At the r²SCAN level, IrPd₂SbTe₂ (Pnma, No. 62) shows a crystal density of 10.25 g cm⁻³, an energy above the convex hull of competing phases of 125 meV per atom, a cohesive energy (E_coh) of 4.04 eV atom⁻¹ and a DOS at E_F of 0.46 per eV per atom. According to r²SCAN, Rb2MgAlGe2 (P-4m2) has a net magnetic moment μ of 0.00 μ_B/atom.